compound	space group	theory	result	measured
Li2AlInTe4	I-4	MACE-MPA-0 (machine-learned potential)	arithmetic mean of the Voigt and Reuss shear moduli 12.59 GPa; modulus of elasticity (Hill average) 32.60 GPa; largest normal-mode wavenumber at the simulation cell's Brillouin-zone center 335.8 cm-1; LiInTe2–LiAlTe2 mixing energy (I-42d endmembers as reference) -2.329 meV atom⁻¹; Poisson's ratio (Voigt–Reuss–Hill average) 0.294; polycrystalline longitudinal elastic wave velocity v_l 3.160 km s⁻¹	-
ilmenite MgSnO3	-	DFT-PBE	arithmetic mean of the Voigt and Reuss shear moduli 74.28 GPa; modulus of elasticity (Hill average) 189.7 GPa; C11 272.3 GPa; C12 113.9 GPa; C13 74.24 GPa; C33 221.2 GPa	-
ZnGeO2	Pm	DFT-PBEsol	arithmetic mean of the Voigt and Reuss shear moduli 17.86 GPa; modulus of elasticity (Hill average) 44.88 GPa; largest normal-mode wavenumber at the simulation cell's Brillouin-zone center 611.5 cm-1; Poisson's ratio (Voigt–Reuss–Hill average) 0.256; polycrystalline longitudinal elastic wave velocity v_l 3.310 km s⁻¹; aggregate shear-wave velocity V_S 1.895 km s⁻¹	-
HfZr2CN2	Immm	SevenNet-l3i5 (machine-learned potential)	arithmetic mean of the Voigt and Reuss shear moduli 129.9 GPa; modulus of elasticity (Hill average) 328.3 GPa; Poisson's ratio (Voigt–Reuss–Hill average) 0.263; polycrystalline longitudinal elastic wave velocity v_l 6.724 km s⁻¹; aggregate shear-wave velocity V_S 3.811 km s⁻¹; Debye temperature derived from elastic moduli 545.0 K	-
GaAlSe3	R32	DFT (LDA)	arithmetic mean of the Voigt and Reuss shear moduli 32.15 GPa; modulus of elasticity (Hill average) 84.59 GPa; C11 130.7 GPa; C12 61.93 GPa; C13 42.47 GPa; C33 133.5 GPa	-
γ-AgI	-	DFT-PBEsol	arithmetic mean of the Voigt and Reuss shear moduli 6.43 GPa; modulus of elasticity (Hill average) 18.16 GPa; C11 39.03 GPa; C12 32.13 GPa; C44 9.74 GPa; largest normal-mode wavenumber at the simulation cell's Brillouin-zone center 122.2 cm-1	AgI (wurtzite, P63mc): shear modulus = 4.39 GPa (298 K, Hill average of measured single-crystal constants, ultrasonic pulse); AgI (β, P63mc): Young's modulus = 12 GPa
Y2CoAgSb2	R3m	DFT-PBEsol	arithmetic mean of the Voigt and Reuss shear moduli 48.20 GPa; modulus of elasticity (Hill average) 123.0 GPa; C11 152.4 GPa; C12 64.42 GPa	-
Y4TaSbNb2O16	C2	SevenNet-0 (machine-learned potential)	arithmetic mean of the Voigt and Reuss shear moduli 57.62 GPa; modulus of elasticity (Hill average) 151.8 GPa; largest normal-mode wavenumber at the simulation cell's Brillouin-zone center 782.6 cm-1; Y2TaNbO8–Y2SbNbO8 mixing energy (C2 endmembers as reference) -0.490 meV atom⁻¹; Poisson's ratio (Voigt–Reuss–Hill average) 0.317; polycrystalline longitudinal elastic wave velocity v_l 5.993 km s⁻¹	-
Ga6As5N	P31m	MACE-MPA-0+D3(BJ) (machine-learned potential)	arithmetic mean of the Voigt and Reuss shear moduli 32.32 GPa; modulus of elasticity (Hill average) 83.82 GPa; largest normal-mode wavenumber at the simulation cell's Brillouin-zone center 399.1 cm-1; GaN–GaAs mixing energy (P63mc endmembers as reference) 92.35 meV atom⁻¹; Poisson's ratio (Voigt–Reuss–Hill average) 0.297; Vickers hardness H_V from an empirical formula 4.881 GPa	-
LuGaAl2O6	R3	MACE-MPA-0 (machine-learned potential)	arithmetic mean of the Voigt and Reuss shear moduli 89.58 GPa; modulus of elasticity (Hill average) 232.5 GPa; largest normal-mode wavenumber at the simulation cell's Brillouin-zone center 678.0 cm-1; LuAlO3–GaAlO3 mixing energy (R32 endmembers as reference) 4.169 meV atom⁻¹; Poisson's ratio (Voigt–Reuss–Hill average) 0.298; polycrystalline longitudinal elastic wave velocity v_l 6.938 km s⁻¹	-
Al2B2PN3	P3m1	PET-OMat-S (machine-learned potential)	arithmetic mean of the Voigt and Reuss shear moduli 73.64 GPa; modulus of elasticity (Hill average) 195.6 GPa; C11 290.7 GPa; C12 158.7 GPa; C13 89.91 GPa; C33 460.1 GPa	-
YScAlN3	P2/m	MACE-MPA-0 (machine-learned potential)	arithmetic mean of the Voigt and Reuss shear moduli 109.8 GPa; modulus of elasticity (Hill average) 273.8 GPa; largest normal-mode wavenumber at the simulation cell's Brillouin-zone center 643.9 cm-1; Poisson's ratio (Voigt–Reuss–Hill average) 0.247; polycrystalline longitudinal elastic wave velocity v_l 8.217 km s⁻¹; aggregate shear-wave velocity V_S 4.766 km s⁻¹	-
Ga6P3Sb2As	C2	DFT-PBE	arithmetic mean of the Voigt and Reuss shear moduli 39.74 GPa; modulus of elasticity (Hill average) 97.86 GPa; largest normal-mode wavenumber at the simulation cell's Brillouin-zone center 325.0 cm-1; Ga2PSb–Ga2PAs mixing energy (P-4m2 endmembers as reference) 4.402 meV atom⁻¹; Poisson's ratio (Voigt–Reuss–Hill average) 0.231; Vickers hardness H_V from an empirical formula 6.001 GPa	-
ZrTaVSi6	P2	MACE-MPA-0 (machine-learned potential)	arithmetic mean of the Voigt and Reuss shear moduli 122.6 GPa; modulus of elasticity (Hill average) 302.1 GPa; largest normal-mode wavenumber at the simulation cell's Brillouin-zone center 390.9 cm-1; ZrTa2Si6–ZrV2Si6 mixing energy (C222 endmembers as reference) 6.279 meV atom⁻¹; Poisson's ratio (Voigt–Reuss–Hill average) 0.232; polycrystalline longitudinal elastic wave velocity v_l 7.499 km s⁻¹	-
Ga3Al3As5Sb	P3m1	MACE-MPA-0 (machine-learned potential)	arithmetic mean of the Voigt and Reuss shear moduli 30.25 GPa; modulus of elasticity (Hill average) 78.86 GPa; C11 107.7 GPa; C12 49.83 GPa; C13 37.76 GPa; C33 136.7 GPa	-
diamond-cubic Ge	Fd-3m	CHGNet 0.3.0 (machine-learned potential)	arithmetic mean of the Voigt and Reuss shear moduli 3.87 GPa; modulus of elasticity (Hill average) 11.33 GPa; C11 61.12 GPa; C12 49.95 GPa; C44 3.01 GPa; Poisson's ratio (Voigt–Reuss–Hill average) 0.465	shear modulus = 54.5 GPa (isotropic aggregate from single-crystal elastic data), Young's modulus = 128 GPa, C11 = 126 GPa (cubic, single crystal), C12 = 48.3 GPa (single crystal, 298 K, adiabatic), C44 = 67.7 GPa (diamond, single crystal, 300 K), Poisson's ratio = 0.278 (close to -s12/s11, cube-axis value)
Hf2SnSiO8	I-4m2	MACE-MPA-0 (machine-learned potential)	arithmetic mean of the Voigt and Reuss shear moduli 52.60 GPa; modulus of elasticity (Hill average) 145.0 GPa; largest normal-mode wavenumber at the simulation cell's Brillouin-zone center 918.3 cm-1; Poisson's ratio (Voigt–Reuss–Hill average) 0.378; polycrystalline longitudinal elastic wave velocity v_l 6.142 km s⁻¹; aggregate shear-wave velocity V_S 2.718 km s⁻¹	-
ordered Ga0.25Al0.75Sb	Pm	DFT-PBEsol	arithmetic mean of the Voigt and Reuss shear moduli 28.70 GPa; modulus of elasticity (Hill average) 73.03 GPa; Poisson's ratio (Voigt–Reuss–Hill average) 0.272; Vickers hardness H_V from an empirical formula 4.333 GPa; polycrystalline longitudinal elastic wave velocity v_l 4.493 km s⁻¹; aggregate shear-wave velocity V_S 2.513 km s⁻¹	-
In3Al3P3SbAs2	Pm	DFT-r2SCAN	arithmetic mean of the Voigt and Reuss shear moduli 36.64 GPa; modulus of elasticity (Hill average) 93.08 GPa; largest normal-mode wavenumber at the simulation cell's Brillouin-zone center 412.4 cm-1; InAlPAs–InAlPSb mixing energy (Pmm2 endmembers as reference) 6.492 meV atom⁻¹; Poisson's ratio (Voigt–Reuss–Hill average) 0.270; Vickers hardness H_V from an empirical formula 5.533 GPa	-
hawleyite (CdS)	-	RPBE	arithmetic mean of the Voigt and Reuss shear moduli 17.85 GPa; modulus of elasticity (Hill average) 47.68 GPa; C11 62.23 GPa; C12 41.29 GPa; C44 25.52 GPa; Poisson's ratio (Voigt–Reuss–Hill average) 0.335	CdS (hexagonal, P63mc): shear modulus = 15 GPa (293 K, polycrystal average from single-crystal data), Young's modulus = 42 GPa (293 K, polycrystal average from single-crystal data), Poisson's ratio = 0.38 (polycrystal, 293 K)
Hf2Zr2CN3	P-3m1	MACE-MPA-0 (machine-learned potential)	arithmetic mean of the Voigt and Reuss shear moduli 140.0 GPa; modulus of elasticity (Hill average) 353.5 GPa; C11 474.6 GPa; C12 150.6 GPa; C13 119.3 GPa; C33 503.2 GPa	-
PtInSn	Pmmn	MACE-MPA-0 (machine-learned potential)	arithmetic mean of the Voigt and Reuss shear moduli 28.80 GPa; modulus of elasticity (Hill average) 77.51 GPa	-
SnGe2Se2Te	P3m1	DFT-PBE	arithmetic mean of the Voigt and Reuss shear moduli 21.52 GPa; modulus of elasticity (Hill average) 53.15 GPa; C11 83.99 GPa; C12 21.11 GPa; C13 20.59 GPa	-
YLuSiGeO7	P1	SevenNet-l3i5 (machine-learned potential)	arithmetic mean of the Voigt and Reuss shear moduli 54.03 GPa; modulus of elasticity (Hill average) 142.8 GPa; largest normal-mode wavenumber at the simulation cell's Brillouin-zone center 969.6 cm-1; YLuGe2O7–YLuSi2O7 mixing energy (C2 endmembers as reference) 5.647 meV atom⁻¹; Poisson's ratio (Voigt–Reuss–Hill average) 0.322; polycrystalline longitudinal elastic wave velocity v_l 6.225 km s⁻¹	-
CoNi3Pd4	R-3m	SevenNet-0 (machine-learned potential)	arithmetic mean of the Voigt and Reuss shear moduli 51.55 GPa; modulus of elasticity (Hill average) 139.6 GPa; C11 240.2 GPa; C12 105.3 GPa; C13 109.6 GPa; C33 323.8 GPa	-
ordered Sn0.5Ge2.5N4	I-4	MACE-MPA-0 (machine-learned potential)	arithmetic mean of the Voigt and Reuss shear moduli 78.98 GPa; modulus of elasticity (Hill average) 205.4 GPa; largest normal-mode wavenumber at the simulation cell's Brillouin-zone center 773.3 cm-1; Sn3N4–Ge3N4 mixing energy (I-43d endmembers as reference) 11.60 meV atom⁻¹; Poisson's ratio (Voigt–Reuss–Hill average) 0.300; Vickers hardness H_V from an empirical formula 11.93 GPa	-
HgZnTeSe	P3m1	PET-OMAD-S+D3(BJ) (machine-learned potential)	arithmetic mean of the Voigt and Reuss shear moduli 11.52 GPa; modulus of elasticity (Hill average) 32.14 GPa; C11 59.69 GPa; C12 44.92 GPa; C13 41.24 GPa; C33 95.24 GPa	-
Sb2STe2	R3m	PET-OMAD-S+D3(BJ) (machine-learned potential)	arithmetic mean of the Voigt and Reuss shear moduli 19.99 GPa; modulus of elasticity (Hill average) 52.82 GPa; C11 75.94 GPa; C12 31.58 GPa; C13 42.03 GPa; C33 60.62 GPa	-
TaMoS4	P-6m2	PBE+D3(BJ)	arithmetic mean of the Voigt and Reuss shear moduli 36.51 GPa; modulus of elasticity (Hill average) 91.15 GPa; C11 212.3 GPa; C12 61.64 GPa; C13 8.49 GPa; C33 66.78 GPa	-
Y2CoAgBi2	R3m	PET-OMat-S (machine-learned potential)	arithmetic mean of the Voigt and Reuss shear moduli 34.20 GPa; modulus of elasticity (Hill average) 88.34 GPa; C11 111.6 GPa; C12 53.02 GPa; C13 47.27 GPa; C33 117.6 GPa	-
SrZrO2	R3m	MACE-MPA-0 (machine-learned potential)	arithmetic mean of the Voigt and Reuss shear moduli 31.58 GPa; modulus of elasticity (Hill average) 85.48 GPa; C11 155.5 GPa; C12 97.95 GPa; C13 44.74 GPa; C33 188.7 GPa	-
W2MoSiGe5	C2	PET-MAD-S 1.6+D3(BJ) (machine-learned potential)	arithmetic mean of the Voigt and Reuss shear moduli 130.2 GPa; modulus of elasticity (Hill average) 315.7 GPa; largest normal-mode wavenumber at the simulation cell's Brillouin-zone center 365.7 cm-1; W2MoSi6–W2MoGe6 mixing energy (C222 endmembers as reference) 16.95 meV atom⁻¹	-